Computed values

crystal  space group  system  theory  DOS near E_F (about ±0.4 eV) [states/eV per atom]
NaIrPb2O6  R3, No. 146  vanadium substituting for Pb (site 1 of 2), 1 in 6  hybrid DFT (HSE06)  0.314